DFT results

formula, symmetry, system, method, remark, result
Li2PdAl, No. 216, "single-crystalline, (001) top surface, in-plane current with I ⟂ [110], specularity parameter p = 0 at all surfaces", r2SCAN + a Boltzmann size-effect model, not checked against measurements; its bulk resistivity comes from a calculation that missed its lab check, "film resistivity ρ at t = 5 nm, T = 295 K 16.7 μΩ·cm; film resistivity ρ at t = 10 nm, T = 295 K 12.2 μΩ·cm; film resistivity ρ at t = 20 nm, T = 295 K 9.74 μΩ·cm"
L12 NbRu3, -, "single-crystalline, specularity parameter p = 0, average over crystal orientations", r2SCAN + a Boltzmann size-effect model, not checked against measurements; its bulk resistivity comes from a calculation that missed its lab check, "film resistivity ρ at t = 5 nm, T = 295 K 18.1 μΩ·cm; film resistivity ρ at t = 10 nm, T = 295 K 15.5 μΩ·cm; film resistivity ρ at t = 20 nm, T = 295 K 14.1 μΩ·cm; film resistivity ρ at t = 50 nm, T = 295 K 13.3 μΩ·cm"
Sc2RuIn, No. 123, "(111) surface orientation, [1-10] transport direction, no grain boundaries, purely diffuse surface scattering", r2SCAN + a Boltzmann size-effect model, not checked against measurements; its bulk resistivity comes from a calculation that missed its lab check, "film resistivity ρ at t = 5 nm, T = 295 K 53.8 μΩ·cm; film resistivity ρ at t = 10 nm, T = 295 K 36.1 μΩ·cm; film resistivity ρ at t = 20 nm, T = 295 K 26.6 μΩ·cm"
Rh2Si, No. 62, "(111) surface orientation, [1-10] transport direction, no grain boundaries, purely diffuse surface scattering", r2SCAN + a Boltzmann size-effect model, not checked against measurements; its bulk resistivity comes from a calculation that missed its lab check, "film resistivity ρ at t = 5 nm, T = 295 K 77.2 μΩ·cm; film resistivity ρ at t = 10 nm, T = 295 K 68.9 μΩ·cm; film resistivity ρ at t = 20 nm, T = 295 K 64.9 μΩ·cm"
Pd2In3, No. 164, "(10-10) surface orientation, [-12-10] transport direction, no grain boundaries, purely diffuse surface scattering", r2SCAN + a Boltzmann size-effect model, not checked against measurements; its bulk resistivity comes from a calculation that missed its lab check, "film resistivity ρ at t = 5 nm, T = 295 K 22.3 μΩ·cm; film resistivity ρ at t = 10 nm, T = 295 K 15.3 μΩ·cm; film resistivity ρ at t = 20 nm, T = 295 K 11.4 μΩ·cm"
orthorhombic Ni3Sb, -, "top-surface normal (101), J in the surface plane, J ⊥ [010], single crystal, p = 0, b > a setting", r2SCAN + a Boltzmann size-effect model, not checked against measurements; its bulk resistivity comes from a calculation that missed its lab check, "film resistivity ρ at t = 5 nm, T = 295 K 19.3 μΩ·cm; film resistivity ρ at t = 10 nm, T = 295 K 14.7 μΩ·cm; film resistivity ρ at t = 20 nm, T = 295 K 12.3 μΩ·cm"
Ti2InC MAX phase, -, "single-crystalline, specularity parameter p = 0, average over crystal orientations", RPBE + a Boltzmann size-effect model, not checked against measurements; its bulk resistivity comes from a calculation that missed its lab check, "film resistivity ρ at t = 5 nm, T = 295 K 60.2 μΩ·cm; film resistivity ρ at t = 10 nm, T = 295 K 42.0 μΩ·cm; film resistivity ρ at t = 20 nm, T = 295 K 32.0 μΩ·cm; film resistivity ρ at t = 50 nm, T = 295 K 25.6 μΩ·cm"
Li2AgAl, No. 216, "(110) surface orientation, [1-10] transport direction, no grain boundaries, purely diffuse surface scattering", r2SCAN + a Boltzmann size-effect model, not checked against measurements; its bulk resistivity comes from a calculation that missed its lab check, "film resistivity ρ at t = 5 nm, T = 295 K 13.1 μΩ·cm; film resistivity ρ at t = 10 nm, T = 295 K 10.2 μΩ·cm; film resistivity ρ at t = 20 nm, T = 295 K 8.41 μΩ·cm"
gamma-TiAl, No. 123, "single-crystalline, specularity parameter p = 0, average over crystal orientations", PBEsol + a Boltzmann size-effect model, not checked against measurements; its bulk resistivity comes from a calculation that missed its lab check, "film resistivity ρ at t = 5 nm, T = 295 K 29.2 μΩ·cm; film resistivity ρ at t = 10 nm, T = 295 K 24.4 μΩ·cm; film resistivity ρ at t = 20 nm, T = 295 K 22.0 μΩ·cm; film resistivity ρ at t = 50 nm, T = 295 K 20.6 μΩ·cm"
rock-salt YS, Fm-3m, "(110) top surface, current in that plane and perpendicular to [1-10], single crystal with fully diffuse surfaces", r2SCAN + a Boltzmann size-effect model, not checked against measurements; its bulk resistivity comes from a calculation that missed its lab check, "film resistivity ρ at t = 5 nm, T = 295 K 31.3 μΩ·cm; film resistivity ρ at t = 10 nm, T = 295 K 27.3 μΩ·cm; film resistivity ρ at t = 20 nm, T = 295 K 25.4 μΩ·cm"
B20 RhSi, No. 198, "single-crystalline, specularity parameter p = 0, average over crystal orientations", PBEsol + a Boltzmann size-effect model, not checked against measurements; its bulk resistivity comes from a calculation that missed its lab check; leaves out conduction by topological surface states, "film resistivity ρ at t = 5 nm, T = 295 K 141 μΩ·cm; film resistivity ρ at t = 10 nm, T = 295 K 105 μΩ·cm; film resistivity ρ at t = 20 nm, T = 295 K 84.7 μΩ·cm; film resistivity ρ at t = 50 nm, T = 295 K 71.8 μΩ·cm"
Zr2Al, I4/mcm, "(001) top surface, current in that plane and perpendicular to [100], single crystal with fully diffuse surfaces", r2SCAN + a Boltzmann size-effect model, not checked against measurements; its bulk resistivity comes from a calculation that missed its lab check, "film resistivity ρ at t = 5 nm, T = 295 K 61.6 μΩ·cm; film resistivity ρ at t = 10 nm, T = 295 K 57.1 μΩ·cm; film resistivity ρ at t = 20 nm, T = 295 K 54.7 μΩ·cm"
ReBe2, No. 194, "single-crystalline, (0001) top surface, in-plane current with I ⟂ [11-20], specularity parameter p = 0 at all surfaces", r2SCAN + a Boltzmann size-effect model, not checked against measurements; its bulk resistivity comes from a calculation that missed its lab check, "film resistivity ρ at t = 5 nm, T = 295 K 25.7 μΩ·cm; film resistivity ρ at t = 10 nm, T = 295 K 21.6 μΩ·cm; film resistivity ρ at t = 20 nm, T = 295 K 19.4 μΩ·cm"
Pt2CuIn, No. 123, "(111) surface orientation, [10-1] transport direction, no grain boundaries, purely diffuse surface scattering", r2SCAN + a Boltzmann size-effect model, not checked against measurements; its bulk resistivity comes from a calculation that missed its lab check, "film resistivity ρ at t = 5 nm, T = 295 K 21.2 μΩ·cm; film resistivity ρ at t = 10 nm, T = 295 K 14.6 μΩ·cm; film resistivity ρ at t = 20 nm, T = 295 K 11.0 μΩ·cm"
NbPd2, No. 71, "single-crystalline, (001) top surface, in-plane current with I ⟂ [100], specularity parameter p = 0 at all surfaces", r2SCAN + a Boltzmann size-effect model, not checked against measurements; its bulk resistivity comes from a calculation that missed its lab check, "film resistivity ρ at t = 5 nm, T = 295 K 18.3 μΩ·cm; film resistivity ρ at t = 10 nm, T = 295 K 14.7 μΩ·cm; film resistivity ρ at t = 20 nm, T = 295 K 12.7 μΩ·cm"
MgNiGe, Pnma, "(011) top surface, current in that plane and perpendicular to [100], single crystal with fully diffuse surfaces", r2SCAN + a Boltzmann size-effect model, not checked against measurements; its bulk resistivity comes from a calculation that missed its lab check, "film resistivity ρ at t = 5 nm, T = 295 K 35.2 μΩ·cm; film resistivity ρ at t = 10 nm, T = 295 K 25.7 μΩ·cm; film resistivity ρ at t = 20 nm, T = 295 K 20.6 μΩ·cm"
D022 Al3Hf, -, "Al3Ti-type (D0_22), no grain boundaries, completely diffuse surface scattering, orientation average", r2SCAN + a Boltzmann size-effect model, not checked against measurements; its bulk resistivity comes from a calculation that missed its lab check, "film resistivity ρ at t = 5 nm, T = 295 K 23.1 μΩ·cm; film resistivity ρ at t = 10 nm, T = 295 K 16.5 μΩ·cm; film resistivity ρ at t = 20 nm, T = 295 K 12.9 μΩ·cm; film resistivity ρ at t = 50 nm, T = 295 K 10.7 μΩ·cm"
B20 CoSi, P213, "averaged over orientations, single crystal with fully diffuse surfaces", RPBE + a Boltzmann size-effect model, not checked against measurements; its bulk resistivity comes from a calculation that missed its lab check; leaves out conduction by topological surface states, "film resistivity ρ at t = 5 nm, T = 295 K 192 μΩ·cm; film resistivity ρ at t = 10 nm, T = 295 K 140 μΩ·cm; film resistivity ρ at t = 20 nm, T = 295 K 108 μΩ·cm; film resistivity ρ at t = 50 nm, T = 295 K 85.7 μΩ·cm"
L11 PtCu, R-3m, "(0001) top surface, current in that plane and perpendicular to [11-20], single crystal with fully diffuse surfaces", r2SCAN + a Boltzmann size-effect model, not checked against measurements; its bulk resistivity comes from a calculation that missed its lab check, "film resistivity ρ at t = 5 nm, T = 295 K 4.88 μΩ·cm; film resistivity ρ at t = 10 nm, T = 295 K 4.10 μΩ·cm; film resistivity ρ at t = 20 nm, T = 295 K 3.62 μΩ·cm"
B19 AuCd, -, "single-crystalline, (001) top surface, in-plane current with I ⟂ [010], specularity parameter p = 0 at all surfaces", r2SCAN + a Boltzmann size-effect model, not checked against measurements; its bulk resistivity comes from a calculation that missed its lab check, "film resistivity ρ at t = 5 nm, T = 295 K 14.7 μΩ·cm; film resistivity ρ at t = 10 nm, T = 295 K 11.0 μΩ·cm; film resistivity ρ at t = 20 nm, T = 295 K 8.87 μΩ·cm"
CuAu3, No. 221, "single-crystalline, specularity parameter p = 0, average over crystal orientations", RPBE + a Boltzmann size-effect model, not checked against measurements; its bulk resistivity comes from a calculation that missed its lab check, "film resistivity ρ at t = 5 nm, T = 295 K 14.5 μΩ·cm; film resistivity ρ at t = 10 nm, T = 295 K 10.1 μΩ·cm; film resistivity ρ at t = 20 nm, T = 295 K 7.73 μΩ·cm; film resistivity ρ at t = 50 nm, T = 295 K 6.17 μΩ·cm"
CaCu5, P6/mmm, "averaged over orientations, single crystal with fully diffuse surfaces", RPBE + a Boltzmann size-effect model, not checked against measurements; its bulk resistivity comes from a calculation that missed its lab check, "film resistivity ρ at t = 5 nm, T = 295 K 16.9 μΩ·cm; film resistivity ρ at t = 10 nm, T = 295 K 11.9 μΩ·cm; film resistivity ρ at t = 20 nm, T = 295 K 9.14 μΩ·cm; film resistivity ρ at t = 50 nm, T = 295 K 7.38 μΩ·cm"
Nb2B3, No. 63, "single-crystalline, specularity parameter p = 0, average over crystal orientations", RPBE + a Boltzmann size-effect model, not checked against measurements; its bulk resistivity comes from a calculation that missed its lab check, "film resistivity ρ at t = 5 nm, T = 295 K 24.0 μΩ·cm; film resistivity ρ at t = 10 nm, T = 295 K 18.5 μΩ·cm; film resistivity ρ at t = 20 nm, T = 295 K 15.5 μΩ·cm; film resistivity ρ at t = 50 nm, T = 295 K 13.8 μΩ·cm"
LiNi2Si, No. 225, "single-crystalline, specularity parameter p = 0, average over crystal orientations", RPBE + a Boltzmann size-effect model, not checked against measurements; its bulk resistivity comes from a calculation that missed its lab check, "film resistivity ρ at t = 5 nm, T = 295 K 13.8 μΩ·cm; film resistivity ρ at t = 10 nm, T = 295 K 10.5 μΩ·cm; film resistivity ρ at t = 20 nm, T = 295 K 8.73 μΩ·cm; film resistivity ρ at t = 50 nm, T = 295 K 7.58 μΩ·cm"
Cu3Al, No. 59, "(011) surface on top, [100] current flow, single-crystal, purely diffuse surfaces, a the shorter of the a and b axes", r2SCAN + a Boltzmann size-effect model, not checked against measurements; its bulk resistivity comes from a calculation that missed its lab check, "film resistivity ρ at t = 5 nm, T = 295 K 10.3 μΩ·cm; film resistivity ρ at t = 10 nm, T = 295 K 7.04 μΩ·cm; film resistivity ρ at t = 20 nm, T = 295 K 5.27 μΩ·cm"
NiAs-type PtBi, P63/mmc, "(11-20) top surface, current in that plane and perpendicular to [0001], single crystal with fully diffuse surfaces", r2SCAN + a Boltzmann size-effect model, not checked against measurements; its bulk resistivity comes from a calculation that missed its lab check, "film resistivity ρ at t = 5 nm, T = 295 K 19.8 μΩ·cm; film resistivity ρ at t = 10 nm, T = 295 K 15.1 μΩ·cm; film resistivity ρ at t = 20 nm, T = 295 K 12.6 μΩ·cm"
Li2AgSn, No. 216, "single-crystalline, (110) top surface, in-plane current with I ⟂ [1-10], specularity parameter p = 0 at all surfaces", r2SCAN + a Boltzmann size-effect model, not checked against measurements; its bulk resistivity comes from a calculation that missed its lab check, "film resistivity ρ at t = 5 nm, T = 295 K 19.5 μΩ·cm; film resistivity ρ at t = 10 nm, T = 295 K 14.5 μΩ·cm; film resistivity ρ at t = 20 nm, T = 295 K 11.8 μΩ·cm"
Al2NiSc, No. 63, "single-crystalline, (011) top surface, in-plane current with I ⟂ [100], specularity parameter p = 0 at all surfaces", r2SCAN + a Boltzmann size-effect model, not checked against measurements; its bulk resistivity comes from a calculation that missed its lab check, "film resistivity ρ at t = 5 nm, T = 295 K 45.5 μΩ·cm; film resistivity ρ at t = 10 nm, T = 295 K 34.0 μΩ·cm; film resistivity ρ at t = 20 nm, T = 295 K 27.9 μΩ·cm"
NiAs-type NiBi, No. 194, "single-crystalline, specularity parameter p = 0, average over crystal orientations", r2SCAN + a Boltzmann size-effect model, not checked against measurements; its bulk resistivity comes from a calculation that missed its lab check, "film resistivity ρ at t = 5 nm, T = 295 K 19.4 μΩ·cm; film resistivity ρ at t = 10 nm, T = 295 K 14.9 μΩ·cm; film resistivity ρ at t = 20 nm, T = 295 K 12.5 μΩ·cm; film resistivity ρ at t = 50 nm, T = 295 K 11.1 μΩ·cm"
Mg2Rh, No. 139, "single-crystalline, (100) top surface, in-plane current with I ⟂ [010], specularity parameter p = 0 at all surfaces", r2SCAN + a Boltzmann size-effect model, not checked against measurements; its bulk resistivity comes from a calculation that missed its lab check, "film resistivity ρ at t = 5 nm, T = 295 K 16.0 μΩ·cm; film resistivity ρ at t = 10 nm, T = 295 K 10.3 μΩ·cm; film resistivity ρ at t = 20 nm, T = 295 K 7.37 μΩ·cm"
Al2Y, Fd-3m, "(111) top surface, current in that plane and perpendicular to [10-1], single crystal with fully diffuse surfaces", r2SCAN + a Boltzmann size-effect model, not checked against measurements; its bulk resistivity comes from a calculation that missed its lab check, "film resistivity ρ at t = 5 nm, T = 295 K 43.4 μΩ·cm; film resistivity ρ at t = 10 nm, T = 295 K 36.2 μΩ·cm; film resistivity ρ at t = 20 nm, T = 295 K 32.1 μΩ·cm"
LaCu2, P6/mmm, "averaged over orientations, single crystal with fully diffuse surfaces", r2SCAN + a Boltzmann size-effect model, not checked against measurements; its bulk resistivity comes from a calculation that missed its lab check, "film resistivity ρ at t = 5 nm, T = 295 K 31.8 μΩ·cm; film resistivity ρ at t = 10 nm, T = 295 K 25.8 μΩ·cm; film resistivity ρ at t = 20 nm, T = 295 K 22.8 μΩ·cm; film resistivity ρ at t = 50 nm, T = 295 K 21.1 μΩ·cm"